TASK predicts that oxygen vacancy near the Al₂O₃/Al₀.₂₅Ga₀.₇₅N(0001) interface (Ga-face (0001) Al₀.₂₅Ga₀.₇₅N/amorphous Al₂O₃ interface 1, 1.1 Å on the a-Al₂O₃ side, bonded to 2 Al + 1 Ga) (remark: one site in one model; a lower structure may be missing; the same calculation in HSE06 missed its lab check) has a transition level above valence band of Al0.25Ga0.75N (+2/0) of 2.07 eV.